First-principles data

r2SCAN+SOC run on hexagonal diamond Si (P63/mmc), electrons (remark: The undoped crystal's own electrons and holes change the coefficient by 10 μV/K or more up to 10¹⁸ per cm³ at 600 K and up to 10¹⁹ at 900 K, and the second set's often at heavier doping and lower temperature too. Those values hang on the gap, and on giving electrons and holes the same relaxation time. r2SCAN usually makes a gap too narrow. HSE06 gives these bands a gap of 0.95 eV) finished: (PF/τ)_max (300 K) = 28 ×10¹⁰ W/(m K² s), (PF/τ)_max (600 K) = 84 ×10¹⁰ W/(m K² s), (PF/τ)_max (900 K) = 150 ×10¹⁰ W/(m K² s)